Computed values

GGA-PBEsol gives Ti substituting for Co at the Σ11 (113)[1-10] symmetric tilt grain boundary in fluorite CoSi2 (one solute atom per 0.94 nm²) (remark: not checked against measurements; the solute relaxes over 1 Å off that site) an energy of the solute at its most stable segregation site minus that on a substitutional site in bulk CoSi$_{2}$ of -1.32 eV.